First-principles data

We ran optB88-vdW on rev-vdW-DF2 geometries on an ordered monolayer of the phosphonic acid C18H39O3P (R-PO(OH)2 → RPO3* + H2, R = octadecyl) on bare Al(111) (3.63 molecules per nm², 1 per cell) (remark: not checked against measurements; noisy by about 0.05 eV) and found that its work function of the uncoated surface is 4.22 eV.